We ran hybrid DFT (HSE06) on Cd3FeCu2O6 (space group C2/m) and found that its calculated bandgap energy is 0.00 eV.
We ran DFT (PBEsol) on YZrInGa (space group No. 99) (lattice parameters set to ScZrInGa values) and found that its ρ_ph(300 K) in the ab plane is 23.63 μΩ cm, its e-ph resistivity at room temperature (I ∥ c) is 71.50 μΩ cm, its EPC constant λ is 0.553 and its electron mean free path λ (300 K) is 5.332 nm.
When CrPdFeNi3 (space group No. 160) is calculated with PET-OMat-S (machine-learned potential) (remark: not the ground state), the atomic volume is 12.4 Å3/atom.
We ran GW (G0W0@PBEsol) on 1T-TaS2 (space group P-3m1) (+2.4% biaxial strain in the (0001) plane) and found that its calculated bandgap energy is 0.00 eV.
When ScNi4Cu (space group No. 216) (2 GPa) is calculated with DFT (PBEsol), the frequency of the lowest Γ-point optical mode (negative values denote imaginary frequencies) is 116.7 1/cm.
We ran MACE-MPA-0 (machine-learned potential) on TiHfCN (space group Pmm2) and found that its bulk modulus K is 231 GPa.
We ran MACE-MPA-0 (machine-learned potential) on Cd2PtO4 (space group Pbam) (remark: without LO-TO splitting) and found that its highest optical phonon frequency at Γ is 497 1/cm.
We ran hybrid DFT (HSE06) on hexagonal vanadium disilicide (remark: without LO-TO splitting) and found that its highest optical phonon frequency at Γ is 449 1/cm.